triclinic C11H9Cl2N3O5 [P-1, No. 2] by r²SCAN+rVV10 -> formation enthalpy -0.18 eV per atom
cubic ScTaAl4 [F-43m, No. 216] by r2SCAN meta-GGA -> formation enthalpy -0.40 eV per atom
tetragonal GdSb2O4Cl [P4/mmm, No. 123] by r2SCAN meta-GGA -> formation enthalpy -2.15 eV per atom
rhombohedral KOsF6 [R-3, No. 148] by r2SCAN meta-GGA -> formation enthalpy -2.41 eV per atom
tetragonal ScTi2Nb [P4/mmm, No. 123] by r2SCAN meta-GGA -> formation enthalpy 0.08 eV per atom
orthorhombic Y2MnN3 [Immm, No. 71] by r2SCAN meta-GGA -> formation enthalpy -1.47 eV per atom
tetragonal AgBiS2 [I4_1/amd, No. 141] by r2SCAN meta-GGA -> formation enthalpy -0.28 eV per atom [experimental value: AgBiS2 (phase not stated): formation enthalpy -118.6 kJ/mol (298 K, EMF)]
orthorhombic MgAg2Zn6 [Immm, No. 71] by r2SCAN meta-GGA -> formation enthalpy -0.02 eV per atom
SmMgPt [P-62m] by r2SCAN meta-GGA -> formation enthalpy -0.99 eV per atom
monoclinic CsAgCuCl4 [P2_1/m, No. 11] by r²SCAN+U+rVV10 -> formation enthalpy -1.12 eV per atom
cubic Ra2CmSbO6 [Fm-3m, No. 225] by r2SCAN meta-GGA -> formation enthalpy -2.77 eV per atom
monoclinic Cs4IrO4 [C2/m, No. 12] by r2SCAN meta-GGA -> formation enthalpy -1.34 eV per atom
orthorhombic LaCu2Ag [Cmcm, No. 63] by r2SCAN meta-GGA -> formation enthalpy -0.17 eV per atom
cubic ordered Mg2Sn0.75Ge0.25 [Pm-3m, No. 221] by r2SCAN meta-GGA -> formation enthalpy -0.27 eV per atom
orthorhombic CaPdPtIn5 [Imm2, No. 44] by r2SCAN meta-GGA -> formation enthalpy -0.54 eV per atom
monoclinic Dy2Fe2Si2C [C2/m, No. 12] by r2SCAN meta-GGA -> formation enthalpy -0.64 eV per atom